First-principles data

Cu2Co2N (P4/mmm) / rSCAN / DOS near EF (about ±0.4 eV) 0.552 states/eV per atom / spin polarisation of the electronic states near the Fermi level -73.44 % / largest single-site spin moment (m_max) 1.888 Bohr magnetons
GaSe, freestanding sheet / LDA / CBM depth below vacuum 4.20 eV
ordered In₀.₅Ga₀.₅S, freestanding sheet / PBE+D3(BJ) / calculated bandgap 2.01 eV
TiVCrN₃ (P-3m1) / PET-OMat-S (machine-learned potential) / elastic stiffness coefficient c44 156.8 GPa / highest zone-center phonon frequency of the computed cell 594.4 1/cm / Poisson's ratio (Hill) 0.278 / polycrystalline longitudinal sound velocity 8.652 km s⁻¹ / shear sound speed (polycrystalline) 4.798 km s⁻¹ / Debye temperature from elastic constants 763.7 K
ordered Al₀.₅In₀.₅BN₂ (P3m1), (1,1) superlattice / PBEsol / D_calc 4.933 g/cc / mean NN distance 1.672 angstrom / lattice constant a 2.938 angstrom / cell length c 9.885 angstrom / mean interatomic distance between aluminum and its 4 nearest neighbouring atoms 1.851 angstrom / mean interatomic distance between indium and its 4 nearest neighbouring atoms 2.060 angstrom
Mn₃Fe₃SnGe (P-6m2), (1,1) superlattice / SCAN / DOS near EF (about ±0.4 eV) 0.741 states/eV per atom / spin polarisation of the electronic states near the Fermi level -16.86 % / largest single-site spin moment (m_max) 2.504 Bohr magnetons
TiAl (P-6m2), (3,3) superlattice / PBEsol / DOS near EF (about ±0.4 eV) 0.901 states/eV per atom / direction-averaged Drude plasma frequency 4.345 eV / intraband plasma frequency ωp (E ∥ ab) 4.673 eV / c-axis unscreened plasma energy 3.599 eV / directionally averaged resistivity–mean free path product 9.791 10⁻¹⁶ Ω m² / ab-plane ρ × λ 8.843 10⁻¹⁶ Ω m²
TiNbCo₂Pt₂Al₂ (Pmmm), (2,2) superlattice / PBEsol / E_form -0.55 eV atom⁻¹
InSe, freestanding sheet, bilayer, parallel stacking, Se above a hollow site / PBE+D3 / IP 5.70 eV
ordered In₀.₅Ga₀.₅P₀.₅Sb₀.₅ (P3m1) / PET-MAD-S 1.6 (machine-learned potential) / cell volume per atom 27.3 Å3/atom
Mn2AsP (P21/c), 2 + 2 superlattice / PBEsol / cell volume per atom 12.5 Å3/atom
Bi₂ScFeO₆ (R3), (1,1) superlattice / AM05 / largest single-site spin moment (m_max) 3.931 Bohr magnetons